Q: What does DFT-PBEsol give for a (11-20) slab of MgBi2TiO6 [R-3] (5.6 Å thick film)?
A: The IP is 5.31 eV.